r²SCAN+SOC run on HfSnS3Se (No. 44), (110) surface plane, 5.2 Å film finished: ionization energy = 6.08 eV
r2SCAN meta-GGA run on FeAl5 (No. 51), (001) surface plane, 13.9 Å film finished: density of states within about 0.2 eV of the Fermi level = 0.469 states/eV per atom
HSE06 hybrid DFT run on BaSrZnAs2 (No. 36), substitutional Sb impurity at the Zn site (Sb_Zn), 1 in 6 finished: calculated widest gap near the Fermi level = 0.690 eV, calculated gap between filled and empty levels = 0.000 eV
PET-OMAD-S (machine-learned potential) run on Ti4RuAlN2 (P-6m2) finished: bulk modulus = 182 GPa
vdW-DF-cx run on Ti2MoGa2 (No. 127) finished: density of states within about 0.2 eV of the Fermi level = 0.662 states/eV per atom
DFT-LDA run on Fe2Te (No. 164), nanosheet, 1 layer finished: density of states within about 0.2 eV of the Fermi level = 0.815 states/eV per atom, spin polarisation near the Fermi level = 23.25 %, largest spin moment on one atom = 2.030 μB
r2SCAN meta-GGA run on SrAg2AlSe4 (No. 23), (001) surface plane, 11.7 Å film finished: surface energy = 0.37 J/m²
r2SCAN meta-GGA run on NbIr (P4/mmm), (101) surface, 9.1 Å film (remark: doubtful: the cell's symmetry or starting geometry may have kept it from a lower structure) finished: distance between the film's outermost nuclei = 6.841 Å, shortest distance between two atoms = 2.692 Å
DFT-LDA run on Ga2AlB2P5 (No. 8), (010) surface plane, 5.3 Å film finished: work function = 5.43 eV
HSE06 hybrid DFT run on HfV2O6 (C2/m), Fe substituting for V, 1 in 6 finished: lattice constant a = 10.43 Å, lattice constant b = 3.379 Å, lattice constant c = 7.075 Å, mean distance from the doped site to its 5 nearest neighbours = 1.954 Å, change in volume per atom = 0.981 %
PET-MAD-S 1.6 (machine-learned potential) run on Be2Cu4SnGeS8 (No. 5) finished: formation energy = -0.65 eV per atom
DFT (PBEsol) run on Cs4BeP2 (No. 166) finished: lowest optical phonon at the zone centre (negative if imaginary) = 37.42 cm⁻¹
DFT-LDA run on Ti2Si (P63/mmc), (10-10) surface, 15.2 Å film (remark: doubtful: it includes the strain energy of another functional's geometry) finished: surface energy = 2.79 J/m²
DFT (PBEsol) run on Ti5In (No. 189), (10-10) surface plane, 17.5 Å film finished: density of states within about 0.2 eV of the Fermi level = 1.325 states/eV per atom
HSE12s run on Ca5Ge3H (No. 140) finished: density of states within about 0.4 eV of the Fermi level = 0.420 states/eV per atom
r²SCAN+SOC run on La2Rh3ZnP4 (No. 115), substitutional Li impurity at the Zn site (Li_Zn), 1 in 4 finished: density of states within about 0.4 eV of the Fermi level = 0.375 states/eV per atom
HSE06 hybrid DFT run on L12 CrNi3 (Pm-3m) (remark: doubtful) finished: volume = 11.5 Å³ per atom
r2SCAN meta-GGA run on Hf3Zn3N (Fd-3m) finished: formation energy = -0.79 eV per atom
optB86b-vdW run on BaCuSn (No. 12), (110) surface plane, 8.3 Å film finished: density of states within about 0.2 eV of the Fermi level = 0.772 states/eV per atom
DFT-LDA run on Li6P2Te3Se5 (P1) finished: calculated band gap = 1.24 eV
rev-vdW-DF2 run on Cd3Hg2STe4 (P1), Al substituting for Cd (next to 4 Te), 1 in 9 (remark: doubtful: it includes the strain energy of another functional's geometry) finished: substitution energy = 0.17 eV
DFT-LDA run on LaScNiS3 (P21/m), Se substituting for S (4-fold site), 1 in 12 (remark: doubtful: it includes the strain energy of another functional's geometry) finished: substitution energy = 0.64 eV
N12 run on In2NSb (Pmc21) finished: formation energy = 0.29 eV per atom
r2SCAN meta-GGA run on Sc3BC3 (No. 123), (110) surface plane, 4.7 Å film finished: mean distance to the nearest neighbour = 1.859 Å, distance between the film's outermost nuclei = 2.486 Å, shortest distance between two atoms = 1.463 Å